DFT results

We ran GGA-PBEsol on Cs2GeCl5Br in I4mm and found that its B_0 is 11 GPa.
We ran optB88-vdW on a (10-10)-oriented surface of SrAu2AgZn2 intermetallic in P-3m1, no. 164 (d_slab = 15.4 Å) and found that its work function is 3.97 eV.
We ran LDA on a neutral Al vacancy (site 1 of 3) in GaAl3Sb4 in Pm (32-atom cell, from the pure elements) (remark: doubtful: it includes the strain energy of another functional's geometry) and found that its energy of formation is 2.69 eV.
When a (100)-oriented surface of Ag4Zn5 intermetallic in I4/mmm, no. 139 (d_slab = 12.4 Å) is calculated with GGA-PBEsol, the surface energy σ is 1.17 J m⁻².